Calculated properties

Rh2NiAl4 (space group R-3m) by HSE06 → density of states within about 0.2 eV of the Fermi level 0.227 states/eV per atom
YTiNbIr2 (space group I-4m2) by LDA → density of states within about 0.2 eV of the Fermi level 0.680 states/eV per atom
MnFeB2 (space group Amm2) by r2SCAN → density of states within about 0.2 eV of the Fermi level 0.354 states/eV per atom, mean Fermi velocity 4.354 10⁵ m/s, spin polarisation near the Fermi level -17.86 %, largest spin moment on one atom 2.563 μB
Y5IrZn4 (space group P4/mmm), (110) surface, 9.9 Å film by PBEsol → density of states within about 0.2 eV of the Fermi level 0.824 states/eV per atom